DFT results

r2SCAN+rVV10 gives a top Ca atom (originally bonded to 7 F) carrying 1 CH3COO (the surface has 1 F fewer) on CaF2(111) (1.52 nm² cell) a Ca Bader charge of 1.69 e, a combined Bader charge of the ligands of -0.84 e, a distance the Ca atom is displaced outwards of 0.07 Å, a minimum bond length of the Ca atom to the surface of 2.30 Å and a remaining back-bond count of the Ca atom to the surface of 6.